DFT results

When Ba$_\text{Sr}$ in SrBi$_{2}$O$_{4}$ (C2/m) (1 in every 4 substituted) is calculated with rVV10, the calculated widest gap near the Fermi level is 2.301 eV and the calculated gap between filled and empty levels is 2.301 eV.